Computed values

Crystal; Symmetry; System; Method; Remark; Surface energy [J m⁻²]
TiCo7; Fm-3m; (111) surface; DFT (r2SCAN); -; 2.39
Ca₂CdAs₂; #36; (011) surface plane; r²SCAN+rVV10; may be polar; 0.93
stannite Cu2ZnSiTe4; I-42m; (001) surface; DFT (r2SCAN); -; 0.38
β-selenium dioxide; -; (100) surface plane; r²SCAN+rVV10; may be polar; 1.48
HfVMo; #74; (103) surface plane; DFT (r2SCAN); -; 2.57
thallium gallium telluride; #140; (100) surface plane; r²SCAN+rVV10; -; 0.32
AsCl3; P212121; (112) surface; r²SCAN+rVV10; -; 0.14
Ni₂FeSbO₆; #146; (101̄7) surface plane; r²SCAN+U; may be polar; 1.50
C15 ZrMo2; Fd-3m; (111) surface; DFT (r2SCAN); -; 2.88
WSi; P4/nmm; (110) surface; DFT (r2SCAN); -; 2.47
LiFeAlH₆; #146; (101̄4) surface plane, spin-unpolarized; DFT (r2SCAN); -; 0.09
Zr₅Sn₃B; #193; (101̄0) surface plane; r²SCAN+rVV10; -; 1.63
Li₂BiS₃; #2; (100) surface plane; DFT (r2SCAN); -; 0.27
Li2SbS3; P-1; (010) surface; DFT (r2SCAN); -; 0.21
calcium metavanadate; #12; (111) surface plane; DFT (r2SCAN); -; 0.50
MoNiSi; #62; (112) surface plane, spin-unpolarized; DFT (r2SCAN); -; 2.25
TbCr₄Al₈; #139; (101) surface plane; DFT (r2SCAN); -; 1.64
RbZn₄As₃; #123; (001) surface plane; DFT (r2SCAN); may be polar; 0.72
TaVNi; #38; (120) surface plane, spin-unpolarized; DFT (r2SCAN); -; 2.94
BiInO4; P2/c; (111) surface; r²SCAN+rVV10; -; 1.17
CdAl₄Sb₄S; #82; (120) surface plane; r²SCAN+rVV10; -; 0.65
NaGaP; #12; (111̄) surface plane; DFT (r2SCAN); -; 0.44
Mg₂ZnSe₂S; #36; (110) surface plane; DFT (r2SCAN); -; 0.48
V₈Ga; #148; (011̄2) surface plane; DFT (r2SCAN); -; 2.45